r2SCAN meta-GGA run on Ba4Hf3TiO12 (Amm2, orthorhombic) finished: electronic permittivity = 4.48, ionic permittivity = 30.2, refractive index = 2.12, birefringence = 0.039, reflectance below the gap = 0.128, electronic polarisability = 36.5 Å³ per formula unit